compound; symmetry; case; measured; method; remark; theoretical smallest direct gap [eV]
KLiSn4Cl10; #97; under an applied pressure of 4.5 GPa; -; HSE06@PBE; -; 3.564
Li2YbYF8; #82; -; -; HSE; 4f levels left out; 10.34
α-AlF3; R-3c; -; band gap = 11.0 eV (approximate value); HSE06@PBE; -; 10.18
stibnite Sb2S3; Pnma; +0.75% shear strain between [001] and [010]; unstrained Sb2S3 (Pnma): smallest direct gap = 1.72 eV (single crystal, direct, optical absorption); CAM-B3LYP; -; 4.517
PbSe; #139; -; PbSe (rocksalt, Fm-3m): smallest direct gap = 0.29 eV (300 K); OFR2; -; 1.304
C5H7Br2N5; #62; -; -; r2SCAN+D3(BJ); -; 2.745
Pb2GeF8; #12; -; -; HSE; -; 6.181
C8H32N4O16P4; I-4; -; -; HSE06+D3(BJ); -; 7.473